When CoThAsH<sub>2</sub> in P-6m2, No. 187 is calculated with r²SCAN+rVV10, the magnetization M is 0.00 Bohr magnetons per atom. We ran spin-polarised G0W0@HSE06 (with PBEsol+U's spin-orbit coupling added) on Fe<sub>4</sub>CoMgO<sub>8</sub> in R3m, No. 160 and found that its exchange splitting of the conduction band minimum from G0W0 on top of HSE06 including spin-orbit coupling is 0.47 eV, its HSE06+G0W0 band gap with spin-orbit coupling is 2.69 eV and its HSE06+G0W0+SOC energy of the lowest empty d level relative to the conduction band minimum is 0.00 eV.